Simulation summary

According to HSE06, a Fe atom occupying a Ga lattice site next to an In atom occupying a Ga lattice site in gallium nitride (GaN) (charge +1, spin 2, about Cs symmetry, nucleus: Ga with 4 N at 1.93 to 1.99 Å, 3.24 Å from the atom with the most spin, mean of 2 alike) (remark: the isotropic part lacks core polarization) has an A$_{iso}$(⁶⁹Ga) of 13.0 MHz and an anisotropic part (A∥ − a$_{iso}$)/2 of the ⁶⁹Ga hyperfine interaction of 0.93 MHz.